First-principles data

## the reaction RuCl2(CO)* → RuCl2* + CO* on Ru(0001)
harmonic transition-state theory on rev-vdW-DF2 results
remark: this method missed its lab check on barriers
200 °C forward rate constant, log10(k/s⁻¹): 11.1
300 °C forward rate constant, log10(k/s⁻¹): 11.4
400 °C forward rate constant, log10(k/s⁻¹): 11.7
log10 of the reverse rate coefficient in s⁻¹ per surface site at 300 °C, for unit coverages of the reacting species: 7.8

## the reaction MoO2Cl2* + Si* → MoO2Cl* + SiCl* on Mo(110) precovered with 10.7 Si per nm², 1.12 nm² cell
harmonic transition-state theory on RPBE//rev-vdW-DF2 results
remark: an adsorbed state may be short-lived; the surface itself rearranges; may be too fast, as any rise to the separated fragments isn't counted
log10 of the forward rate constant in s⁻¹ at 200 °C, per site at unit coverages: 4.2
log10 of the forward rate constant in s⁻¹ at 300 °C, per site at unit coverages: 5.7
log10 of the forward rate constant in s⁻¹ at 400 °C, per site at unit coverages: 6.8